Calculated properties

amorphous SiO₂ surface model (OH coverage = 4.1 nm⁻²), band of the antisymmetric C-H stretch of CH2 bonded to C and N (the lower in wavenumber of 2 such; one mode per cell) at the reacting site before the step (O)2Hf(NEtMe)2* + H2O → (O)2Hf(NEtMe)(OH)* + HNEtMe (earlier: Hf(NEtMe)4 binds at O-H and loses NEtMe as HNEtMe, then the grafted group loses NEtMe as HNEtMe to another O-H), simulation cell of 1.5 nm²
functional: PBEsol
remark: such values missed their lab check in r2SCAN+rVV10; one small patch, and a learned potential made the glass
harmonic frequency: 2873 1/cm

clean p(2×2)-reconstructed Ge(100) surface with asymmetric dimers, band of the skeletal bend at N bonded to two C, Ge and Hf (mixed with the Ge-N stretch of N bonded to two C, Ge and Hf; skeletal bend at Hf bonded to two Ge and three N; the 2nd highest in wavenumber of 3 such; 3 modes per cell) at the reacting site after the step Hf(NEtMe)4 → Hf(NEtMe)3* + NEtMe*, simulation cell of 1.3 nm²
functional: PBEsol
remark: another conformer than in r2SCAN+rVV10; the product may have lower forms
ω_harm (intensity-weighted mean): 442 1/cm

adsorbate-free Ir(111), band of the umbrella of CH3 bonded to C (mixed with the antisymmetric deformation of CH3 bonded to C; one mode per cell) at the reacting site after the step Pt(MeCp)Me3 → Pt(MeCp)Me2* + Me*, simulation cell of 1.0 nm²
functional: rev-vdW-DF2
remark: such values missed their lab check in r2SCAN+rVV10; other bonds also changed, which the equation doesn't show; the product may have lower forms
harmonic frequency: 1326 1/cm

ZrHfO₄ in Pc, Y_Hf–N_O, polar orthorhombic phase, Hf and Zr in alternate (001) planes, charge +3, at a 3-fold site of O, C1 symmetry, local vibrational mode: the 2nd highest of 2, mainly a stretch of O-N
functional: PBEsol at r²SCAN's lattice
remark: its lab check passed, but had no case like this
harmonic vibrational frequency: 982 1/cm

OH-terminated α-Al₂O₃(0001) with 15.3 bridging OH nm⁻², band of the symmetric Mo-F stretch of F bonded to Mo (one mode per cell) at the reacting site after the step O-H* + O-MoF5* → (O)2MoF4* + HF (earlier: MoF6 binds at O-H and loses F as HF), simulation cell of 1.4 nm²
functional: PBEsol
remark: such values missed their lab check in r2SCAN+rVV10; the product may have lower forms; less sure, as it couples to atoms that were held
harmonic frequency: 605 1/cm

GaP, Hᵢ–N_P, charge +1, C3v symmetry, local vibrational mode: the highest of 4, mainly a stretch of N-H
functional: HSE06 at r²SCAN's lattice
ω_harm (64-site cell, 1 k-point): 3424 1/cm

bare AlN(10-10), band of the symmetric Si-C stretch of CH3 bonded to Si (mixed with the antisymmetric Al-N stretch of N bonded to three Al and Si; the lower in wavenumber of 2 such; one mode per cell) at the reacting site after the step SiMe3(NMe2) → SiMe3* + NMe2*, 0.9 nm² cell
functional: rev-vdW-DF2
remark: the product may have lower forms
harmonic frequency: 627 1/cm

amorphous InGaZnO₄ surface model (OH coverage = 6.9 nm⁻²), band of the bend of OH bonded to Ga and In (the 3rd highest in wavenumber of 3 such; one mode per cell) at the reacting site after the step O-H* + MoO2Cl2 → O-MoO2Cl* + HCl, simulation cell of 1.2 nm²
functional: rev-vdW-DF2
remark: such values missed their lab check in r2SCAN+rVV10; one small patch, and a learned potential made the glass; the product may have lower forms
harmonic frequency: 646 1/cm